Within r²SCAN+rVV10, BaSn3 (space group P6_3/mmc) is found to have a rigidity modulus of 17 GPa and a Young's modulus (Y) of 44 GPa.
Ba2Rh5Sn4 (space group Fmmm) was studied in r²SCAN, where its rigidity modulus equals 40 GPa and its Young's modulus (Y) equals 106 GPa.
Within r²SCAN, Ti2Zn2Al (space group P4/m) is found to have a rigidity modulus of 59 GPa and a Young's modulus (Y) of 150 GPa.
Ta6Mo5Pt (space group Immm) was studied in r²SCAN, where its rigidity modulus equals 107 GPa and its Young's modulus (Y) equals 280 GPa.
Within r²SCAN, double perovskite Y2NiRuO6 is found to have a rigidity modulus of 77 GPa and a Young's modulus (Y) of 204 GPa.
spinel Lu2CdSe4 was studied in r²SCAN+rVV10, where its rigidity modulus equals 20 GPa and its Young's modulus (Y) equals 55 GPa.
LiReO3 (space group R3c) was studied in r²SCAN+rVV10, where its rigidity modulus equals 93 GPa and its Young's modulus (Y) equals 233 GPa.
Within r²SCAN, Ti3RhN (space group Cmcm) is found to have a rigidity modulus of 96 GPa and a Young's modulus (Y) of 248 GPa.
Pt5ZnAs (space group P4/mmm) was studied in r²SCAN+rVV10, where its rigidity modulus equals 77 GPa and its Young's modulus (Y) equals 208 GPa.
BaP8 (space group P-1) was studied in r²SCAN+rVV10, where its rigidity modulus equals 30 GPa and its Young's modulus (Y) equals 74 GPa.
Within r²SCAN, Sr4Cu2O7 (space group C2/m) is found to have a rigidity modulus of 56 GPa and a Young's modulus (Y) of 143 GPa.
Ba4TiRu3O12 (space group R-3m) was studied in r²SCAN, where its rigidity modulus equals 58 GPa and its Young's modulus (Y) equals 152 GPa.